DFT results

crystal  system  theory  remark  result
W_Mo in Mo(110) (site depth 4.4 Å)  -  rev-vdW-DF2  -  height of W relative to the top atomic plane of the clean surface -4.37 Å; W offset from the lattice site 0.00 Å; distance between W and the closest Mo atom 2.73 Å; QTAIM charge of W -0.12 e; max. host atom displacement 0.01 Å
W in place of one Si atom in the top plane of the Si-terminated MnP-type RhSi(011) surface  lattice parameters b < a < c  rev-vdW-DF2  magnetic, but relaxed without spin  height of W relative to the top atomic plane of the clean surface 0.43 Å; W offset from the lattice site 0.45 Å; distance between W and the closest Rh atom 2.47 Å; distance between W and the closest Si atom 2.69 Å; QTAIM charge of W 0.69 e; max. host atom displacement 0.13 Å